DFT results

compound  case  functional  remark  result
hydroxylated (0001) surface of α-Al$_{2}$O$_{3}$ with OH coverages of 5.1 nm⁻² (terminal) and 5.1 nm⁻² (bridging)  surface Al atom (bonded to 4 O, and to N of the adsorbate; 1.6 Å below the adsorbate-free surface's top heavy atom) beside intact adsorbed pyridine, surface coverage 0.73 nm⁻²  HSE06 ΔSCF on r2SCAN+rVV10 geometries  a bond of the surface opens  Al 2p3/2 binding energy shift relative to the substrate peak 0.41 eV
AlN(10$\bar{1}$0) with coadsorbed OH and H, one on each first-layer Al and N atom, respectively  Al atom (bonded to 2 C and Cl, and to O of the surface) of intact adsorbed AlMe2Cl, surface coverage 1.08 nm⁻²  HSE06 ΔSCF on r2SCAN+rVV10 geometries  not checked against measurements; the surface is metastable, as it has a lower form  Al 2p3/2 core-level shift (CLS) referenced to Al coordinated by 2 C and Cl in the free AlMe2Cl molecule -2.54 eV